Computed values

NaTl₂UI₈ in P2/m, no. 10
functional: r²SCAN+U
magnetic moment: 0.00 μB per atom

MnNiIr₂ in P4/mmm, no. 123
functional: r²SCAN
magnetic moment: 0.79 μB per atom

NbNiP₈ in P-31c, no. 163
functional: r²SCAN
magnetic moment: 0.06 μB per atom

MnRuSi2 in Pmma
functional: r²SCAN
magnetic moment: 0.17 μB per atom

MnNi₄Zn in C2/m, no. 12
functional: r²SCAN
magnetic moment: 0.91 μB per atom

Ca4Cu3Am2O8Cl4 in I4/mmm
functional: r²SCAN+U+rVV10
magnetic moment: 0.00 μB per atom

clinoatacamite (Cu₂(OH)₃Cl)
functional: r²SCAN+U
magnetic moment: 0.00 μB per atom

RbPtWO₆ in Imma, no. 74
functional: r²SCAN
magnetic moment: 0.05 μB per atom